formula, space group, theory, mass per unit volume [g cm⁻³], N(EF) [per eV per atom]
cubic MgRh2Si, Fm-3m, GGA-PBEsol, 8.19, 0.26